K2Pt(OH)6 [P-3]; r2SCAN + spin-orbit coupling; magnitude of the valence-band spin splitting: 0.00 meV; spin-splitting parameter α of the valence band: 0.00 eV Å; spin-splitting energy ΔE (CB): 0.00 meV; SOC-induced spin-splitting parameter α (conduction band): 0.00 eV Å
trigonal CsK3Na2Sb2 [P3m1]; HSE06; calculated VBM–CBM gap: 1.0 eV
rhombohedral Sc2NiZn3 [R-3m]; r²SCAN; interband part of Im ε(ω) at a photon energy of 3 eV: 9.2; interband part of Im ε(ω) at a photon energy of 5 eV: 9.8
tetragonal NH4CrF4 [P4_2/mbc]; r2SCAN+U+rVV10; average Bader charge of N: -1.16 e; average Bader charge of H: 0.51 e; average Bader charge of Cr: 2.08 e; average Bader charge of F: -0.74 e
monoclinic uranyl metaborate [C2/c]; r²SCAN; r2SCAN gap without SOC: 2.77 eV
rhombohedral La8Rh3IrAu4 [R-3m]; r²SCAN; colour parameter L*: 78; a* coordinate in CIELAB color space: 7; b* coordinate in CIELAB colour space: 9; CIE 1976 a,b chroma: 12
rhombohedral Sc3Ni8Rh [R3m]; r²SCAN; Sc-3d N(EF) per eV per Sc atom: 0.48; Ni-3d N(EF) per eV per Ni atom: 0.74; Rh-4d N(EF) per eV per Rh atom: 1.03
tetragonal YSc2Cu3 [P4/mmm]; r²SCAN (remark: metallic, and in good metals electrons carry most of the heat); Pugh ratio (K/G): 2.17; P-wave velocity VP: 5.02 km s⁻¹; transverse wave speed cT: 2.68 km s⁻¹; mean sound velocity vm: 3.00 km s⁻¹; T_Debye: 340 K; glass limit of κ_lat: 0.84 W/m-K
rhombohedral SrPt3 [R-3m]; r²SCAN; interband part of Im ε(ω) at a photon energy of 0.5 eV: 65; interband part of Im ε(ω) at a photon energy of 0.75 eV: 45; interband part of Im ε(ω) at a photon energy of 1 eV: 44; interband part of Im ε(ω) at a photon energy of 1.25 eV: 37; interband part of Im ε(ω) at a photon energy of 1.5 eV: 36; interband part of Im ε(ω) at a photon energy of 2 eV: 22
tetragonal Ba4AgZn [P4/mmm]; r2SCAN+rVV10; reflectance at 450 nm: 44 %; reflectance at 550 nm: 47 %; reflectance at 633 nm: 53 %; reflectance at 650 nm: 55 %
Cs2PaSI5 [I4mm]; r2SCAN shifted to the HSE06 gap + spin-orbit coupling; static index of refraction (electronic only): 2.01; electronic part of the relative permittivity (εel): 4.04; refractive index at 589 nm: 2.12; optical anisotropy Δn in the long-wavelength limit: 0.030; birefringence at a wavelength of 589 nm: 0.028; lowest photon energy with direct absorption coefficient α_dir ≥ 1 μm⁻¹: 2.73 eV
orthorhombic HfNbP [Pnma]; r²SCAN; average Bader charge of Hf: 1.35 e; average Bader charge of Nb: 0.44 e; average Bader charge of P: -1.79 e
orthorhombic LiRhTiO4 [Imma]; r²SCAN; main component Vzz of the EFG tensor at Li: 0.057 ×10²¹ V/m²; ηQ(Li): 0.41; absolute value of eQV_zz/h at the lithium nucleus: 0.055 MHz; max. NQR freq. (Li): 0.028 MHz; main component Vzz of the EFG tensor at Rh: -3.28 ×10²¹ V/m²; ηQ(Rh): 0.80
monoclinic Bi5In2O12 [C2/m]; r²SCAN; spontaneous magnetization: 0.041 T; spin polarization of the density of states at the Fermi level: -56 %
monoclinic MgGe(PO4)2 [C2/m]; r²SCAN; absolute value of eQV_zz/h at the germanium nucleus: 31.6 MHz; max. NQR freq. (Ge): 5.25 MHz; main component Vzz of the EFG tensor at P: -3.51 ×10²¹ V/m²; ηQ(P): 0.03
tetragonal ErAu2 [I4/mmm]; r²SCAN (remark: metallic, and in good metals electrons carry most of the heat); Pugh ratio (K/G): 2.60; P-wave velocity VP: 3.38 km s⁻¹; transverse wave speed cT: 1.70 km s⁻¹; mean sound velocity vm: 1.91 km s⁻¹; T_Debye: 209 K; glass limit of κ_lat: 0.51 W/m-K
orthorhombic LaMg6Ag6 [Immm]; r²SCAN; density of states at the Fermi level: 0.52 per eV per atom
monoclinic Ni3Ti3Te2O16 [Cm]; r2SCAN+U shifted to the HSE06 gap; static index of refraction (electronic only): 2.27; electronic part of the relative permittivity (εel): 5.17; refractive index at 589 nm: 2.54; optical anisotropy Δn in the long-wavelength limit: 0.288; birefringence at a wavelength of 589 nm: 0.548; lowest photon energy with direct absorption coefficient α_dir ≥ 1 μm⁻¹: 1.65 eV
triclinic PtGe13Si17P [P1]; r²SCAN; electronic density of states N(EF) with SO coupling: 0.15 per eV per atom
orthorhombic LaPt3Al2 [Cmcm]; r²SCAN; spectral width of the hyperbolic regime: 0.00 eV; average interband ε₂ between 800 and 2500 nm: 44
TlCu2SnCl8 [P-1]; HSE06; calculated VBM–CBM gap: 1.0 eV
cubic ScRh2Bi [Fm-3m]; r²SCAN; 3d-projected electron count per Sc site in the occupied bands: 1.8; band center ε_3d − EF of occupied Sc states: -2.83 eV; 4d-projected electron count per Rh site in the occupied bands: 8.5; band center ε_4d − EF of occupied Rh states: -2.66 eV; 6s-projected electron count per Bi site in the occupied bands: 1.6; band center ε_6s − EF of occupied Bi states: -12.36 eV
cubic HfCo4Al [F-43m]; r²SCAN; reflectance at 450 nm: 52 %; reflectance at 550 nm: 52 %; reflectance at 633 nm: 60 %; reflectance at 650 nm: 61 %
orthorhombic CrSnO(BO3) [Pnma]; r2SCAN+U; magnetic moment per atom: 0.0 μB per atom